Computed values

r²SCAN+rVV10 run on Bi3Mo4As3Te8 [P3] finished: ΔEf = -0.15 eV per atom
r²SCAN+rVV10 run on Sc4Cs2O7(010) surface [P2_1/c, No. 14] finished: surface energy γ = 0.31 J/m^2
DFT (r2SCAN) run on Mg5Y(21-2) surface [P2_1/m, No. 11] finished: surface energy γ = 0.87 J/m^2
r²SCAN+U run on W3Mg4O14 [P-1, No. 2] finished: shear modulus = 62 GPa, Young's modulus = 159 GPa
DFT (r2SCAN) run on Pt7Sc16Ge8 [Pm, No. 6] finished: density = 7.29 g/cc, energy relative to the most stable decomposition products = 39 meV/atom, cohesive energy (E_coh) = 5.44 eV per atom, DOS at the Fermi level = 0.30 per eV per atom
DFT (r2SCAN) run on Ni6ScGe4 [P-6m2, No. 187] finished: density = 7.96 g/cc, energy relative to the most stable decomposition products = -3 meV/atom, cohesive energy (E_coh) = 4.76 eV per atom, DOS at the Fermi level = 0.53 per eV per atom
DFT (r2SCAN) run on Rh3CsO6(101) surface [C2/m, No. 12] finished: surface energy γ = 0.88 J/m^2
DFT (r2SCAN) run on Pt2Co3La [P6/mmm, No. 191] finished: density = 11.65 g/cc, energy relative to the most stable decomposition products = 240 meV/atom, cohesive energy (E_coh) = 5.26 eV per atom, DOS at the Fermi level = 0.69 per eV per atom
DFT (r2SCAN) run on PdNi3 [Pmma, No. 51] finished: bulk modulus = 200 GPa
r²SCAN+rVV10 run on Sn5GeO12 [Pmmm] finished: shear modulus = 100 GPa, Young's modulus = 259 GPa
r²SCANh run on RhCu8La7O16 [P2/m, No. 10] finished: density = 5.59 g/cc
hybrid DFT (HSE06) run on Na2Mg4GaAlTe8 [P1] finished: computed bandgap = 2.53 eV